Relaxed structures from a DFT study of these cases:
- hexanethiol adsorbed on amorphous Si3N4 with 4.3 NH2 and 4.3 NH per nm²
- the reaction NH2* + HexSH → C6H13S* + NH3 (HexSH = hexanethiol) on amorphous Si3N4 with 4.3 NH2 and 4.3 NH per nm²
- the reaction HexSH → C6H13S* + H* (by S-H scission, opening one of the surface's Si-N bonds; HexSH = hexanethiol) on amorphous Si3N4 with 4.3 NH2 and 4.3 NH per nm²

They can include metastable forms and reference structures, such as a clean host or a free molecule. Learned potentials proposed many of the starting structures, and made any amorphous part.

A slab (C6H42N46SSi31), relaxed in r2SCAN+rVV10 with the first 39 atoms held:
126
Lattice="10.7284 0 0 0.5929 10.8538 0 0 0 32.5" pbc="T T F"
H 2.188 4.547 6
H 5.754 2.33 6.18
H 10.494 4.26 6.169
H 3.997 7.335 6.398
H 6.981 8.052 6.418
H 3.483 2.948 6.589
H 6.258 10.457 6.727
H 5.228 4.858 6.786
Si 1.007 4.578 6.898
H 1.956 8.568 7.009
H 10.335 1.802 7.178
N 3.734 6.919 7.282
Si 5.192 1.868 7.478
N 3.711 2.662 7.536
N 8.811 6.255 7.483
H 2.967 10.382 7.474
N 5.474 0.144 7.553
H 8.732 0.884 7.606
H 11.187 8.916 7.608
N 0.959 6.191 7.706
Si 7.428 7.49 7.714
N 8.138 0.096 7.828
Si 4.791 5.75 7.882
Si 2.231 7.385 7.867
N 10.335 8.554 8.019
N 1.193 3.546 8.276
Si 10.277 6.88 8.401
N 3.258 10.443 8.433
Si 10.619 2.415 8.501
N 6.178 6.616 8.522
Si 6.696 0.455 8.708
N 6.376 2.136 8.84
Si 2.89 3.427 8.774
Si 9.291 9.658 8.783
Si 8.696 4.95 8.914
N 7.897 8.588 8.904
N 9.094 3.269 8.985
N 3.942 4.813 9.137
N 2.371 7.853 9.543
Si 2.267 0.796 9.618
N 0.546 1.142 9.563
Si 3.489 9.258 9.628
Si 7.497 3.029 9.842
N 9.789 5.975 9.783
N 7.274 4.741 9.891
N 3.078 2.264 10.006
N 4.981 8.621 9.996
Si 6.638 8.919 10.039
Si 6.425 6.2 10.219
N 7.1 10.534 10.343
N 9.646 10.54 10.305
Si 3.923 5.083 10.825
N 3.434 10.556 10.807
Si 10.526 0.276 10.893
Si 1.973 7.049 11.094
N 7.015 7.599 11.116
N 5.012 6.273 11.244
N 2.297 5.328 11.27
Si 10.022 5.742 11.436
N 7.79 2.462 11.465
Si 8.428 10.343 11.502
Si 3.647 2.445 11.638
N 4.629 3.786 11.616
Si 4.722 7.935 11.615
N 0.967 9.68 11.591
N 10.514 4.111 11.774
N 0.39 7.034 11.756
N 3.041 7.979 12.135
N 4.737 1.269 12.263
N 10.483 1.356 12.276
Si 9.438 2.776 12.273
N 8.978 8.861 12.319
Si 4.382 10.703 12.263
Si 1.429 4.244 12.372
Si 10.642 8.565 12.382
H 5.103 4.009 12.487
N 8.704 6.018 12.495
Si 6.461 1.764 12.558
N 2.202 2.693 12.592
Si 7.932 7.524 12.551
N 5.244 9.272 12.601
Si 2.147 9.35 12.808
N 7.375 0.365 12.894
Si 1.27 1.376 13.255
H 8.601 5.353 13.252
N 2.926 10.817 13.301
H 5.837 9.133 13.411
N 6.233 2.876 13.838
H 7.984 10.706 13.769
N 9.095 3.24 13.914
N 0.859 8.787 13.855
N 1.334 4.876 13.979
H 1.24 5.878 14.074
N 7.151 7.735 14.068
H 7.034 3.374 14.204
H 9.884 3.751 14.306
H 8.896 2.469 14.541
H 5.503 2.705 14.512
H 6.694 6.969 14.539
H 0.991 8.049 14.535
H 2.006 4.516 14.64
H 7.623 8.357 14.718
H 4.474 6.435 14.794
H 9.895 9.756 15.044
H 4.169 8.919 15.17
S 0.768 1.729 15.338
H 3.5 0.565 15.475
N 9.069 9.947 15.615
H 1.838 10.26 15.628
H 8.554 0.072 15.874
C 4.404 6.249 15.871
H 5.058 5.41 16.118
H 3.376 5.935 16.071
C 1.511 0.292 16.199
H 2.869 8.442 16.245
C 3.933 8.707 16.22
C 3.009 0.385 16.435
H 9.196 9.427 16.477
H 5.811 7.736 16.576
C 4.744 7.501 16.672
H 3.224 1.245 17.077
C 4.176 9.962 17.057
H 0.973 0.248 17.152
H 5.256 10.096 17.186
H 4.571 7.315 17.738
H 3.763 9.815 18.062
